Simulation summary

(100) LaCo2P2 surface (P4/nmm, no. 129), 6.0 Å thick layer; r²SCAN (remark: doubtful); ⟨dNN⟩: 2.387 Å; film thickness (nucleus to nucleus): 4.490 Å; minimum interatomic distance: 2.176 Å
4H-SnS2 (P63mc), Be substituting for Sn, 1 in 8; PET-OMAD-S (machine-learned potential) (remark: doubtful: it includes the strain energy of another functional's geometry); substitution energy E_sub: 0.34 eV
(10-11) RuNi2Cu2 surface (R-3m, no. 166), 4.4 Å thick layer; r²SCAN; calculated band gap: 0.00 eV
KZnB3O6 (P-1, no. 2), neutral Zn_{i} defect, 44-atom supercell, referenced to the pure elements; MACE-MPA-0 (machine-learned potential); formation energy: 2.01 eV
Sn2PtS6 (C2/m, no. 12), nanosheet, 2L; r2SCAN+D3(BJ); cleavage energy Ecl: 0.33 J/m2
ordered Cs0.25Rb0.75Se3 (P1, no. 1); GGA-PBEsol (remark: doubtful: it relaxed to a cell whose proportions differ from the given one's by over 8%); hole effective mass (harmonic mean over directions): 1.498 m0; energy relative to the composition-weighted average of CsSe3 and RbSe3 in their P-1 forms: 1.586 meV atom⁻¹
Ta3Mo3CN5 (P2, no. 3); HSE; density of electronic states g(E) within roughly 0.4 eV on either side of the Fermi level: 0.251 states/eV per atom; energy relative to the composition-weighted average of TaMoN2 and TaMoC2 in their Pmm2 forms: -77.35 meV atom⁻¹
Al2SnWO8 (Cm, no. 8), Bi_{Sn} defect, site fraction 1/4; HSE; substitution energy E_sub: 3.34 eV
Al5GaSi6P6 (Cm, no. 8); GGA-PBEsol (remark: doubtful); electron effective mass m*: 0.32 m0
TiPdIn (P63/mmc, no. 194); PET-OMAD-S (machine-learned potential) (remark: without LO-TO splitting); maximum zone-center phonon frequency (no LO-TO splitting): 244 cm-1
YHfPt4Ga2 (P-6m2), (11-20) surface, 6.4 Å film; HSE; E_vac − EF: 4.16 eV
Mg4Pt3 (R-3m, no. 166); WC; density of electronic states g(E) within roughly 0.2 eV on either side of the Fermi level: 0.321 states/eV per atom